Calculated properties

Al(iPr-amd)(C₂H₅)* → Al(C₂H₅)* + iPr-amd* on Ni₂Al₃(101̄1) (Al-terminated), iPr-amd: N,N'-diisopropylacetamidinate
functional: rev-vdW-DF2
remark: this method puts whole depositions too far uphill
reaction energy with each species adsorbed separately: -0.07 eV

surface reaction Si₃H₈* + F* ⟶ SiH₃SiH₂SiH₂* + HF* over a ZrSi₂(021) slab with Si termination, in the c < a < b axis setting
functional: optB88-vdW//rev-vdW-DF2
remark: not checked against measurements; an adsorbed state has a lower form, perhaps behind a barrier; a pose with a barely broken bond is lower
reaction energy with each species adsorbed separately: 0.30 eV

reaction Al(Me-amd)(C2H5)* → Al(C2H5)* + Me-amd* on Al/Cu-terminated θ-CuAl2(101), Me-amd: N,N'-dimethylacetamidinate
functional: optB88-vdW//rev-vdW-DF2
remark: this method puts whole depositions too far uphill
reaction energy with each species adsorbed separately: 0.35 eV

the reaction Mo(NH2)Br3* + H* → Mo(NH2)Br2* + HBr* on Mo/N-terminated β-Mo2N(001)
functional: RPBE//rev-vdW-DF2
remark: this method puts whole depositions too far uphill
reaction energy with each species adsorbed separately: 2.20 eV

CF₃C(O)₂CHC(CF₃)O* fragmentation step giving CHC(CF₃)O* + CF₃C(O)O* on an Rh(100) slab
functional: optB88-vdW//rev-vdW-DF2
remark: not checked against measurements
reaction energy with each species adsorbed separately: -0.93 eV

Ir(CH₂CHCH₂)(CO)* fragmentation step giving Ir(CO)* + CH₂CHCH₂* on an Ir(100) slab
functional: r2SCAN+rVV10//rev-vdW-DF2
remark: this method puts whole depositions too far uphill
reaction energy with each species adsorbed separately: 0.02 eV

hydroxylated α-Al2O3(0001), with 15.3 bridging OH per nm², reaction O-H* + O-MoCl4* → (O)2MoCl3* + HCl (later ligand exchange; following O-H* + MoCl5 → O-MoCl4* + HCl; the grafted Mo is bonded to one O of the surface), 1.37 nm² cell
functional: r2SCAN+rVV10
remark: not checked against measurements
E_rxn to the isolated products, best site sampled: 0.37 eV

reaction Zr(C2H5)Cp2Cl* → Zr(C2H4)Cp2Cl* + H* on Al-terminated D023-ZrAl3(110)
functional: rev-vdW-DF2
remark: this method puts whole depositions too far uphill
reaction energy with each species adsorbed separately: -0.12 eV

the reaction Cu(hfac)(cod)* + H* → Cu(cod)* + Hhfac* on Al/Cu-terminated η2-CuAl(001) (axes b < c < a), Hhfac: hexafluoroacetylacetone (enol), cod: 1,5-cyclooctadiene, hfac: hexafluoroacetylacetonate
functional: rev-vdW-DF2
remark: this method puts whole depositions too far uphill; an adsorbed state has a lower form, perhaps behind a barrier
reaction energy with each species adsorbed separately: -0.47 eV

bare GaP(110), etch step *PH + HBr(g) → Br (on 1 Ga) + *PH-H (HBr splitting its H-Br bond; once the site has reacted with 1 HBr), 1.25 nm² cell
functional: HSE06-D3(BJ)//r2SCAN+rVV10
remark: not checked against measurements
ΔE_rxn (separated reactants → product): -0.75 eV

surface reaction CpAl(N(CH₃)₂)2(ads) → Al(N(CH₃)₂)2(ads) + Cp(ads) on Al/Ru-terminated RuAl(110)
functional: r2SCAN+rVV10//rev-vdW-DF2
remark: this method puts whole depositions too far uphill; an adsorbate's ring lies on the surface, and has nearly left its metal; the slab's lower magnetic state isn't used
reaction energy with each species adsorbed separately: 0.11 eV

the reaction Ti(N(CH3)2)3(Cp)* → Ti(cyclo[CCHCHCHCH])(N(CH3)2)3* + H* on N/Ti-terminated TiN(100)
functional: rev-vdW-DF2
remark: this method puts whole depositions too far uphill
reaction energy with each species adsorbed separately: -0.57 eV

elementary step HCOOH* → CHOH* + O* on the Ru(101̄5) surface precovered by 2.4 Me-amd nm⁻², 1.69 nm² cell, Me-amd: N,N'-dimethylacetamidinate
functional: optB88-vdW//rev-vdW-DF2
remark: not checked against measurements
reaction energy with each species adsorbed separately: -0.63 eV

CH₂CCH* → CHCCH* + H* on the Mo/Si-terminated (110) surface of tetragonal MoSi₂
functional: optB88-vdW//rev-vdW-DF2
remark: not checked against measurements
reaction energy with each species adsorbed separately: 0.24 eV

amorphous SiO₂ with a surface OH density of 4.1 nm⁻², reaction O-H* + O-Ta(OEt)4* → (O)2Ta(OEt)3* + EtOH (later ligand exchange; following O-H* + Ta(OEt)5 → O-Ta(OEt)4* + EtOH; the grafted Ta is bonded to one O and one OH of the surface), simulation box cross-sectional area: 1.45 nm2
functional: RPBE//r2SCAN+rVV10
remark: not checked against measurements; one patch of a glass that a learned potential made
reaction energy to the separated products: -0.18 eV
energy of reaction to the separated products at the best site found: -0.27 eV
reaction energy to the adsorbed products, before desorption: 0.00 eV
E_des of the gas-phase product: -0.18 eV

the reaction Hf(CH3O)(MeCp)(CH3)* → Hf(MeCp)(CH3)* + CH3O* on Si-terminated HfSi(210) (axes b < c < a)
functional: r2SCAN+rVV10//rev-vdW-DF2
remark: this method puts whole depositions too far uphill
reaction energy with each species adsorbed separately: 0.71 eV

decomposition of surface-bound CH₂NH₂ to surface-bound CH₂ and NH₂ on aluminum-terminated NiAl(100)
functional: rev-vdW-DF2
remark: not checked against measurements
reaction energy with each species adsorbed separately: -1.21 eV

reaction Si₃H₈* → SiH₃SiHSiH₃* + H* on Ni/Si-terminated NiSi(111) precovered with 1.9 (EtCp) per nm², slab area 1.54 × 10⁻¹⁴ cm² per cell
functional: RPBE//rev-vdW-DF2
remark: not checked against measurements
reaction energy with each species adsorbed separately: -1.69 eV

a-InGaZnO₄, reaction Zn-O + H2 → Zn-H + H-O of one molecule with one Zn-O bond, at one 1.97 Å bond of the attacked ZnO4 unit, selected for low transition-state energy, the leaving O bound to 2 Zn and 2 In at 84°, 113° and 166° from the bond
functional: rev-vdW-DF2 on r2SCAN+rVV10 geometries
remark: the same calculation in r2SCAN+rVV10 missed its lab check on reaction energies; a learned potential made the glass; other bonds change too; the search is unsure in glasses with a metal; reducing the cations instead may be far more favourable
reaction energy relative to the gas-phase molecule and the pristine glass (negative = exothermic): 0.15 eV

(2×1) Si(100) with one fluorine atom chemisorbed on each atom of the surface dimers, etch step (*O)(*Si)(*SiF)SiF + F2(g) → (*O)(*SiF)SiF2 + *SiF (F2 breaking the Si-Si back bond; O inserted in one of its back bonds), simulation box with 1.18 nm² in-plane area
functional: RPBE//r2SCAN+rVV10
remark: not checked against measurements
ΔE (separated reactants → product): -6.75 eV

Ge(110), with one H on each top Ge atom, etch step (*Ge)(*GeH)2Ge• + ClF3(g) → (*Ge)(*GeH)2GeF + ClF2(g) (the dangling bond taking F from ClF3), 1.36 nm² cell
functional: HSE06-D3(BJ)//r2SCAN+rVV10 with a ωB97M-V cluster correction
remark: not checked against measurements; other bonds change too
energy change on forming the adsorbed products from the separated reactants: -5.25 eV

reaction Ta((CH3)3CN)(HN(CH3)2)(N(CH3)2)N* → Ta((CH3)3CN)(N(CH3)2)N* + HN(CH3)2* on N-terminated ε-TaN(10-11)
functional: RPBE//rev-vdW-DF2
remark: this method puts whole depositions too far uphill
reaction energy with each species adsorbed separately: -0.60 eV

bare (110) facet of InP, etch step SF6(g) → 2 F (each on 1 In) + SF4 (near the surface, with no covalent bond to it) (SF6 breaking its S-F bond), periodic surface cell, 1.47 nm² in area
functional: rev-vdW-DF2//r2SCAN+rVV10
remark: not checked against measurements; its electronic state is in doubt
ΔE_rxn (separated reactants → product): -1.08 eV

the reaction SiH2I2* → SiHI2* + H* on Si-terminated tetragonal WSi2(112) precovered with 4.8 CH3 per nm², 1.24 nm² cell
functional: r2SCAN+rVV10//rev-vdW-DF2
remark: not checked against measurements; the surface itself rearranges; the layer rearranges into a higher form than its reference, and a lower one may exist
reaction energy with each species adsorbed separately: -0.32 eV

Si₂H₆(ads) → SiH₃SiH₂(ads) + H(ads) on TaSi₂(101̄2) (Si termination, Si precoverage 11.8 nm⁻²), slab area 1.53 × 10⁻¹⁴ cm² per cell
functional: optB88-vdW//rev-vdW-DF2
remark: not checked against measurements
reaction energy with each species adsorbed separately: -1.16 eV

the reaction HfCp2Cl2* → HfCpCl2* + (Cp)* on Hf/N-terminated HfN(100)
functional: optB88-vdW//rev-vdW-DF2
remark: this method puts whole depositions too far uphill
reaction energy with each species adsorbed separately: -1.53 eV

the reaction AlH(CH3)2* → AlH(CH3)* + CH3* on Al-terminated Al3Ta(110) precovered with 8.6 CH3O per nm², 1.4 nm² cell
functional: rev-vdW-DF2
remark: this method puts whole depositions too far uphill; the surface itself rearranges; the layer rearranges into a higher form than its reference, and a lower one may exist; an adsorbed state may be short-lived; the layer rearranges into a lower form than its reference; the layer has a lower arrangement that the search missed
reaction energy with each species adsorbed separately: 0.03 eV

dissociation of adsorbed AlH(CH₃)₂ into adsorbed AlH(CH₃) and CH₃ on the Al/Rh-terminated RhAl(110) surface already bearing 7.9 CH₃ per nm², slab area 1.01 × 10⁻¹⁴ cm² per cell
functional: rev-vdW-DF2
remark: this method puts whole depositions too far uphill; the surface itself rearranges; the layer rearranges into a higher form than its reference, and a lower one may exist
reaction energy with each species adsorbed separately: 0.24 eV

threefold-coordinated (sp²) amorphous BN, reaction B-N + HCl → B-Cl + H-N of one molecule with one B-N bond, search over bonds of this kind, lowest result
functional: PBE0-D3(BJ) on r2SCAN+rVV10 geometries
remark: the same calculation in r2SCAN+rVV10 missed its lab check on reaction energies; the glass is a bond-switching model
reaction energy relative to the gas-phase molecule and the pristine glass (negative = exothermic): -2.64 eV

reaction of adsorbed SiH₄ with adsorbed I to give adsorbed SiH₃ and adsorbed HI on Mo(321) pre-covered with 6.3 I atoms per nm², slab area 1.11 × 10⁻¹⁴ cm² per cell
functional: rev-vdW-DF2
remark: not checked against measurements; an adsorbed state may be short-lived; it may split as it lands
reaction energy with each species adsorbed separately: 0.67 eV

reaction Sc(cyclo[CCHCHCHCH])* → Sc* + cyclo[CCHCHCHCH]* on Sc/Si-terminated ScSi(010) (axes c < a < b)
functional: rev-vdW-DF2
remark: this method puts whole depositions too far uphill
reaction energy with each species adsorbed separately: 1.41 eV

β-Si3N4(0001) with 6.0 NH2 and 6.0 NH per nm², reaction N-H* + MnCp2 → N-Mn(C5H5)* + CpH (first ligand exchange), 1.50 nm² cell
functional: ωB97M-V//r2SCAN+rVV10
remark: not checked against measurements
net reaction energy including product desorption, from separated reactants to separated products: 0.32 eV
energy of the separated products relative to the separated reactants, at the best site found: -0.27 eV
pre-desorption reaction energy, from separated reactants to adsorbed products: 0.08 eV
desorption energy of the gas-phase product: 0.24 eV